Calculations on tetragonal Cr3P (I-4) (u: 4.5, j: 0.35, double counting: fixed, bands: r2scan, kelvin: 600) with r²SCAN+DMFT at 600 K with U = 4.5 eV, J = 0.35 eV and a fixed double counting yield a magnetic-ion share of the DMFT DOS at the gap edge where that share is smaller (0 if gapless or if a wide band sets the gap) of 0.00 %.